Computed values

| Formula | Space group | System | Method | Remark | Result |
|---|---|---|---|---|---|
| La₂Cs₂GeTe₂ (0001) surface | #166 | - | r2SCAN+rVV10 | - | vacuum work function 2.09 eV |
| SnBa₂As₄ | #122 | - | r²SCAN | - | total magnetic moment per atom 0.00 μB per atom |
| ScZr2Pt2 | I4/mmm | - | GGA-PBEsol | - | crystal density 11.09 g/cm³; signed distance to the hull of all other phases (positive above) 49 meV/atom; density of states at the Fermi level 0.52 per eV per atom |
| AgMnVO4 | Pnma | - | r2SCAN+U+rVV10 | - | crystal density 5.34 g/cm³; signed distance to the hull of all other phases (positive above) 17 meV/atom |
| Sr2CdMoO6 | P21/c | (010) surface, against: GaAs | HSE06, as a correction to r2SCAN | - | ionisation energy calculated with HSE06 7.13 eV; electron affinity χ calculated with HSE06 3.32 eV |
| Ce₂Sr₆O₉ | #12 | - | r²SCAN | the magnetic order is undecided | total magnetic moment per atom 0.12 μB per atom |
| Rh₂Sr₃ | #127 | - | r²SCAN | - | V/N 28.7 A^3/atom |
| Ta2Ni10PoTeSe2 | Amm2 | - | r2SCAN+rVV10 | - | V/N 15.9 A^3/atom |